Computed values

amorphous In-Ga oxide (In:Ga = 3:1), O atom (bonded to 4 In at 2.12 to 2.25 Å), defect-free, quenched sample 1 | HSE06 on r²SCAN geometries (remark: such values missed their lab check; a learned potential made the glass) | quadrupole coupling C_Q of ¹⁷O 1.61 MHz